CaCd7O8 (P3m1) by SevenNet-l3i5 (machine-learned potential) (remark: without LO-TO splitting) -> highest Γ-point phonon frequency 438 cm-1